Simulation summary

Nb5N6 (space group P63/mcm); r²SCAN; reflectance at 450 nm: 45 %; reflectance at 550 nm: 48 %; reflectance at 633 nm: 49 %; reflectance at 650 nm: 50 %
TiVMoGa (space group F-43m); r²SCAN; reflectance at 450 nm: 58 %; reflectance at 550 nm: 53 %; reflectance at 633 nm: 54 %; reflectance at 650 nm: 55 %